Computed values

Task: estimate the transition-state theory with Eckart tunneling on ωB97M-V//ωB97X-D3(BJ) result for the bimolecular gas-phase abstraction step SiH₃ + SiCl(CH₃)₃ → SiH₃Cl + Si(CH₃)₃.
Answer: high-pressure-limit log₁₀(reaction efficiency per collision) at 100 °C -17.6, high-pressure-limit log₁₀(reaction efficiency per collision) at 200 °C -14.8, high-pressure-limit log₁₀(reaction efficiency per collision) at 300 °C -12.9 and high-pressure-limit log₁₀(reaction efficiency per collision) at 400 °C -11.6

Task: estimate the r2SCAN+rVV10 result for beryllium- and hafnium-codoped wurtzite AlN, with 25% and 25% of cation sites occupied, respectively (fully relaxed, single Al₂₄Be₁₂Hf₁₂N₄₈ SQS).
Answer: effective number of nearest neighbors of Al 3.9, average bond length lav of Al 1.894 Å, effective number of nearest neighbors of Be 3.3, average bond length lav of Be 1.757 Å, effective number of nearest neighbors of Hf 4.2 and average bond length lav of Hf 2.064 Å